Simulation summary

Zr6RuBi2 (P31m), neutral Bi vacancy, 27-atom cell, from the pure elements by HSE06 (remark: doubtful: it includes the strain energy of another functional's geometry) → defect formation energy 3.8 eV
orthorhombic ScPt2Ge (Cmcm) by r²SCAN → K0 171 GPa
tetragonal Ba4Pt4In2SnPbGe8 (I4mm) by r²SCAN → atomic volume 24 Å3/atom
tetragonal PuMn2Si2 (I4/mmm), (100)-oriented surface, slab thickness = 3.8 Å by LDA → work function φ 4.0 eV
rhombohedral Ba2PtCu (R3m) by GGA-PBEsol → mean density of states in a window of roughly ±0.4 eV centred on EF 0.734 states/eV per atom
HfTi2Al4 (I4/mmm), (101) surface, 16.6 Å film by SOGGA → work function φ 4.4 eV
monoclinic Ga2AlAsTe3 (Cm) by HSE06 → calculated band gap 0.8 eV
trigonal K2Pb2Ge2O7 (P-3) by LDA → calculated band gap 3.0 eV
monoclinic K2CdCl4 (C2/m), (100)-oriented surface, slab thickness = 17.2 Å by HSE06 → VBM depth below vacuum 7.0 eV
hexagonal RbTe (P-62m) by PBEsol+D3(BJ) (remark: doubtful: it includes the strain energy of another functional's geometry) → ΔHf -0.8 eV/atom
Cs2CuBrCl6 (I4/mmm), (100) surface, 15.0 Å film by GGA-PBEsol → VBM depth below vacuum 6.6 eV
orthorhombic Zr3Ti2NbSn2Pb (Amm2) by LAK → mean density of states in a window of roughly ±0.4 eV centred on EF 0.597 states/eV per atom
trigonal VTa4NbC6 (P-3m1), neutral vanadium antisite on the Ta site (site 1 of 2), vs. pure elements, 48 atoms/cell by PET-OMat-S (machine-learned potential) → defect formation energy 0.5 eV
tetragonal LaIr2GeP (P4/nmm), neutral vacancy on the P sublattice, vs. pure elements, 30 atoms/cell by PET-OMat-S (machine-learned potential) → defect formation energy 2.9 eV
c-Zr3N4 (I-43d) by HSE06 → calculated widest gap in the density of states around EF 1.566 eV, calculated electronic gap between occupied and empty levels 1.566 eV; vs measured: band gap = 1.6 eV (cubic (c-Zr3N4))
ScAgAs2, (101) film, about 11 Å thick (on the ordered crystal's own axes), with Li for the outermost Ag by GGA-PBEsol → average nearest-neighbor distance ⟨dNN⟩ 2.655 Å, thickness t measured between outermost atomic centres 9.429 Å, separation between a replacement atom and the closest atom in the rest of the thin film 2.620 Å